Task: estimate the DFT (PBEsol) result for the (100) surface of UAsTe (P4/nmm) (8.1 Å film).
Answer: surface energy 1.01 J/m²

Q: What does DFT (PBEsol) give for the (11-20) rhombohedral ZnAlAsS surface (R3m, No. 160) (t_film = 3.9 Å)?
A: The surface energy is 0.52 J/m².

Q: What does PET-OMat-S (machine-learned potential) give for the (100) surface of Ti4Mo (I4/m) (7.2 Å film)?
A: The surface energy is 2.09 J/m².

Q: What does HISS give for the (001) monoclinic Ti2V3C4 surface (C2/m, No. 12) (t_film = 19.0 Å) (remark: doubtful: it includes the strain energy of another functional's geometry)?
A: The surface energy is 2.46 J/m².